Calculated properties

Calculations on the initial uptake of tricarbonyl(trimethylenemethane)ruthenium after the inhibitor ethanol (100 Pa; a layer with a one-molecule gap in each cell wherever it stays) on pristine Co(0001) compared to a-SiO2 with a surface OH density of 4.1 per nm² (at 10 Pa precursor) with transition-state theory on rev-vdW-DF2//r2SCAN+rVV10 (no better than guessing on published processes) (remark: this method missed its lab check on sticking probabilities; first steps on ideal surfaces, not a film's selectivity; one patch of a glass that a learned potential made; the reference surface relaxed to a lower form; the slab has a lower form; this approach missed its lab check on selectivity; uptake on Co(0001) is rough) yield a log10 of the uptake rate ratio of Co(0001) to SiO2 at 150 °C of -4.5.